{"formula": "Pt-Ni-Cu compound Pt2NiCu3", "sg": "I41/amd, #141", "case": "(001) surface plane, 5.5 Å slab", "xc": "HSE06", "remark": "doubtful: the cells may be in different spin or electronic states, so their differences needn't come from the stated change", "density of states within about 0.2 eV of the Fermi energy [states/eV per atom]": 0.313}
{"formula": "MoNi3", "sg": "Pmmn", "case": "(001) surface, 13.2 Å film", "xc": "PBEsol", "density of states within about 0.2 eV of the Fermi energy [states/eV per atom]": 0.804}
{"formula": "SnGe3", "sg": "R-3", "case": "(11-20) surface, 10.3 Å film", "xc": "BLYP", "density of states within about 0.2 eV of the Fermi energy [states/eV per atom]": 0.357}
{"formula": "ytterbium iron germanide YbFe2Ge2", "sg": "I4/mmm, #139", "case": "(100) surface plane, 7.7 Å slab", "xc": "PBEsol", "remark": "doubtful", "density of states within about 0.2 eV of the Fermi energy [states/eV per atom]": 1.344, "spin polarisation in the vicinity of the Fermi level [%]": -34.99}